ZnSnN2 (P-6m2) by PET-OMat-S (machine-learned potential) (remark: doubtful: it includes the strain energy of another functional's geometry) => formation energy 0.73 eV per atom
Cd4SSeTe2 (P4/mmm) by SevenNet-l3i5 (machine-learned potential) => formation energy -0.35 eV per atom
CdS (P63/mmc) by DFT-r2SCAN => formation energy -0.67 eV per atom [measured: CdS (P63mc): formation enthalpy = -149 kJ/mol (298 K)]
RbKO (P4/nmm) by DFT (LDA) => formation energy -1.27 eV per atom
PbZnS2 (P-6m2) by rVV10 => formation energy -0.53 eV per atom
HfTaSiGe (Pm) by DFT-PBEsol => formation energy -0.52 eV per atom
SnSi2Ge3 (Cc) by PET-OMAD-S (machine-learned potential) => formation energy 0.04 eV per atom
PtPdIr2Si4 (Pm) by LAK (remark: doubtful: it includes the strain energy of another functional's geometry) => formation energy -0.63 eV per atom